First-principles data

Compound	Case	Method	Remark	Result
Sr-hardystonite (distrontium zinc disilicate)	La_{Sr} defect, Δμ at the growth limit of lowest defect ΔH_f	r2SCAN with HSE06 band edges	further charges may be stable	E_form (E_F at midgap) -0.43 eV
wurtzite beryllium monoxide	interstitial boron diffusion, q = +3	hybrid DFT (HSE06)	r2SCAN's barrier changed by +0.32 eV from the smaller supercell to the larger, so it may not be converged in the cell's size; this method missed its lab check	activation energy for 3D migration 1.77 eV